DFT results

| compound | symmetry | system | method | remark | result |
|---|---|---|---|---|---|
| In6Ga12As3Bi2Sb13 | Cm, no. 8 | small pair separation | r²SCAN-L | doubtful: it includes the strain energy of another functional's geometry | interaction energy of the pair (negative for attraction) -0.077 eV |
| Pd6Ga8Al | R-3, no. 148 | - | r²SCAN+SOC | doubtful: it includes the strain energy of another functional's geometry | formation energy -0.6 eV/atom |
| Sn3Ge4 | C2/m | (100) surface, 14.1 Å film, hydrogen-capped | PBEsol | - | density of states within about 0.2 eV of the Fermi level 0.021 states/eV per atom; surface energy relative to the bulk and H2 molecules 0.409 J/m² |
| MnFe2CoNi6 | P21/m, no. 11 | - | MEAM (force field) | - | transverse speed of sound in a polycrystal 3.032 km/s; elastic Debye temperature 449.8 K |
| Ba2YTaO6 | I4/m | (100) surface, 8.9 Å film | HSE06 | - | electron affinity 1.6 eV |
| La5GaSe4 | I4/m | N substituting for Se, 1 in 12 | r²SCAN | - | lattice constant a 9.683 Å; lattice constant c 6.086 Å; mean distance from the doped site to its 6 nearest neighbours 2.789 Å; change in volume per atom -2.358 % |
| Rb2Cu2STe | Amm2, no. 38 | As at the S position (As_S), substituted fraction x = 1/6 | HSE06 | - | lattice constant a 5.229 Å; lattice constant b 5.308 Å; lattice constant c 15.49 Å; mean distance from the doped site to its 2 nearest neighbours 2.286 Å; change in volume per atom 0.925 % |
| CoPt2Ni4 | R3m, no. 160 | (11-20) slab, thickness t = 3.9 Å | r²SCAN+rVV10 | - | work function 4.7 eV |
| FeSi2 | P4/mmm | Nb substituting for Si, 1 in 16 | HSE06 | doubtful: it includes the strain energy of another functional's geometry | substitution energy 1.6 eV |
| Ga2Al2AsSb3 | Cm, no. 8 | - | r²SCAN | - | hole mass (harmonic mean over directions) 0.147 m_e |
| PdNiGe2 | P21/m, no. 11 | Ga at the Ge position (Ga_Ge) (8-fold site), x_Ga = 6.25% | PBEsol | - | density of states within about 0.4 eV of the Fermi level 0.314 states/eV per atom |
| In5Al2As6Sb | Cm | neutral In-on-Al antisite (next to 4 As), 28-atom cell, from the pure elements | HSE06 | doubtful: it includes the strain energy of another functional's geometry | formation energy 0.4 eV |
| Hf3Pd2NiGaAl2 | - | (010) thin film, t_film ≈ 12 Å, surface ∥ parent {10-10}_hex, Au replacing the outermost Pd | optB88-vdW | - | work function 4.5 eV |
| Y3InO | P63/mmc | S substituting for O, 1 in 6 | LDA | - | density of states within about 0.4 eV of the Fermi level 0.838 states/eV per atom |
| MgLa2Pd3As4 | P-4m2, no. 115 | Li at the Mg position (Li_Mg), substituted fraction x = 1/4 | r²SCAN | - | substitution energy -0.4 eV |
| BaScO3 | Pm-3m | Bi substituting for Sc, 1 in 8 | LDA | doubtful: it includes the strain energy of another functional's geometry | substitution energy 4.8 eV |
| CrIr3 | Pm-3m, no. 221 | Ru at the Cr position (Ru_Cr), substituted fraction x = 1/8 | r²SCAN | - | density of states within about 0.4 eV of the Fermi level 0.700 states/eV per atom; spin polarisation near the Fermi level 30.81 %; largest spin moment on one atom 2.497 μB |
| Cs2SnCl3Br | I4mm | (100) surface, 13.7 Å film | mBEEF | - | electron affinity 2.6 eV |
| Mn5Si3-type Y5Si3 | - | Mn at the Si position (Mn_Si), substituted fraction x = 1/12 | SevenNet-l3i5 (machine-learned potential) | - | substitution energy 2.5 eV |
| HfNb3V2N6 | P3m1 | - | r²SCAN+SOC | - | density of states within about 0.4 eV of the Fermi level 0.308 states/eV per atom |
| Ru8GeSi7 | P4/mmm | neutral Si vacancy (site 1 of 5), 32-atom cell, from the pure elements | optB88-vdW | doubtful: it includes the strain energy of another functional's geometry | formation energy 0.8 eV |
| KMg2Cd2As3 | R-3m, no. 166 | neutral K monovacancy (V_K), supercell of 32 atoms | r²SCAN | - | mean outward shift of the defect site's first shell of neighbours -0.026 Å; largest shift of a host atom 0.094 Å |
| Sr2Pd4As3 | I-4m2, no. 119 | (100) slab, thickness t = 4.3 Å | HSE06 | - | work function 3.8 eV |
| Ta5W | P4/mmm, no. 123 | - | PET-OMat-S (machine-learned potential) | - | formation energy 0.0 eV/atom |
| Hf5TaC6 | - | (010) thin film, ~15 Å thick ({110} of the parent cubic lattice) | HSE06 | - | density of states within about 0.2 eV of the Fermi level 0.191 states/eV per atom |
| ZrCuGaGe | P4/nmm, no. 129 | Zn at the Cu position (Zn_Cu), substituted fraction x = 1/8 | PBEsol | - | density of states within about 0.4 eV of the Fermi level 0.472 states/eV per atom |
| Mg2Pd8Zn | P4/mmm, no. 123 | - | optB86b-vdW | doubtful: it includes the strain energy of another functional's geometry | formation energy -0.4 eV/atom |
| RuRh2Pt6 | C2/m | - | r²SCAN-L | - | density of states within about 0.2 eV of the Fermi level 1.695 states/eV per atom |
| perovskite strontium hafnium sulfide | Pnma, no. 62 | (100) slab, thickness t = 14.1 Å | HISS+SOC | doubtful: it includes the strain energy of another functional's geometry | surface energy 0.7 J/m2 |
| HfTi2Ru6Fe3C3 | C2/m | - | PBEsol | - | formation energy -0.3 eV/atom |
| SnPtS2Se2 | C2/m, no. 12 | - | rev-vdW-DF2 | - | formation energy -0.4 eV/atom |
| CrFeSb4 | P2/m, no. 10 | - | PBEsol+DMFT | - | largest lasting moment of a d shell in the paramagnet 3.466 μB; largest instantaneous moment of a d shell 3.687 μB |